Within PBEsol0, Mg4SnSe5 (Imm2) is found to have a computed E_gap of 2.4 eV.
a (0001)-oriented Ni3Ti-type ZrPd₃ surface (film 11.5 angstroms in thickness) was studied in WC (remark: doubtful: it includes the strain energy of another functional's geometry), where its surface energy equals 1.9 J/m^2.
A Nb-on-Ta substitution (Nb_Ta) in AlB2-type TaB₂ (P6/mmm) (1 of 8 replaced) was studied in WC, where its density of states N(E) averaged over approximately EF ± 0.4 eV equals 0.315 states/eV per atom.
ordered Hg₀.₄Zn₀.₆Se (Imm2) was studied in SevenNet-0 (machine-learned potential) (remark: without LO-TO splitting), where its highest optical phonon frequency at Γ equals 194 cm-1.
Within WC, Ca₈BiSbTe₄Br₂ (C222) is found to have a volume per atom of 31 Å^3/atom.
CsMgAgS₂ (Cmme) was studied in MACE-MPA-0+D3(BJ) (machine-learned potential), where its incompressibility equals 20 GPa.
The neutral Au vacancy (V_Au) in Sc₄AuSe₃ (P2/c) (32-atom supercell, referenced to the pure elements) was studied in HSE06 hybrid DFT (remark: doubtful: it includes the strain energy of another functional's geometry), where its ΔEf equals 1.9 eV.
The (11-20) surface of K2Na2HgAs2 (R-3m) (8.0 Å film) was studied in BLYP, where its electron affinity χ equals 1.9 eV.